{"formula": "gas-phase reaction e + ScI2(OH) → ScI(OH) + I⁺ + 2e", "xc": "ωB97M-V//ωB97X-D3(BJ)", "remark": "not checked against measurements; includes a large, rough spin-orbit shift", "thermodynamic threshold (T = 0 K) [eV]": 13.94}
{"formula": "gas-phase ion-pair formation e⁻ + Ru(CO)3(CNMe) → Ru(CO)3⁺ + CNMe⁻ (as loosely held pieces) + e⁻", "case": "CNMe: methyl isocyanide", "xc": "B2GP-PLYP-D3(BJ)//ωB97X-D3(BJ)", "remark": "not checked against measurements", "thermodynamic threshold (T = 0 K) [eV]": 10.13}
{"formula": "the gas-phase dissociative ionization e⁻ + SnH2(py) → SnH(py) + H⁺ + 2 e⁻", "case": "py: pyridine", "xc": "B2GP-PLYP-D3(BJ)//ωB97X-D3(BJ)", "remark": "not checked against measurements", "thermodynamic threshold (T = 0 K) [eV]": 16.20}
{"formula": "the gas-phase dissociative ionization e⁻ + TaO(OMe)2 → TaO(OMe)⁺ + OCH3 + 2 e⁻", "xc": "ωB97M-V//ωB97X-D3(BJ)", "remark": "not checked against measurements", "thermodynamic threshold (T = 0 K) [eV]": 12.31}
{"formula": "gas-phase dissociative electron attachment e⁻ + CuCp(SMe2) → Cu(SMe2)⁻ (as loosely held pieces) + Cp", "xc": "ωB97M-V//ωB97X-D3(BJ)", "remark": "not checked against measurements; a ground state's spin is unsure", "thermodynamic threshold (T = 0 K) [eV]": 2.57}
{"formula": "SnCl(NH2)⁺ + Cl + 2e⁻ channel in electron ionization of gaseous SnCl2(NH2)", "xc": "CCSD(T)//ωB97X-D3(BJ)", "remark": "not checked against measurements", "thermodynamic threshold (T = 0 K) [eV]": 10.95}
{"formula": "negative-ion formation pathway Pt(OH) + e⁻ → OH⁻ + Pt in the gas phase", "xc": "r2SCAN-D4//ωB97X-D3(BJ)", "remark": "not checked against measurements; a ground state's spin is unsure", "thermodynamic threshold (T = 0 K) [eV]": 1.70}
{"formula": "PbF2⁺ + O + 2e⁻ channel in electron ionization of gaseous PbOF2", "xc": "PBE0-D3(BJ)//ωB97X-D3(BJ)", "remark": "not checked against measurements", "thermodynamic threshold (T = 0 K) [eV]": 11.73}
{"formula": "electron-impact polar dissociation of SbO gas to O⁻ + Sb⁺", "xc": "r2SCAN-D4//ωB97X-D3(BJ)", "remark": "not checked against measurements; an atom's spin-orbit lowering may be too small", "thermodynamic threshold (T = 0 K) [eV]": 11.63}
{"formula": "fragmentation of a free Ni(NH3) molecule into NH3⁺ + Ni⁻ by inelastic electron scattering", "xc": "CCSD(T)//ωB97X-D3(BJ)", "remark": "not checked against measurements; a ground state's spin is unsure", "thermodynamic threshold (T = 0 K) [eV]": 9.75}
{"formula": "gas-phase dissociative ionization e⁻ + Mo(CO)3(PMe3) → Mo(CO)3 + PMe3⁺ + 2 e⁻", "xc": "B2GP-PLYP-D3(BJ)//ωB97X-D3(BJ)", "remark": "not checked against measurements", "thermodynamic threshold (T = 0 K) [eV]": 9.68}
{"formula": "gas-phase dissociative electron attachment e⁻ + InH(OiPr) → InH⁻ + OiPr", "xc": "r2SCAN-D4//ωB97X-D3(BJ)", "remark": "not checked against measurements", "thermodynamic threshold (T = 0 K) [eV]": 1.53}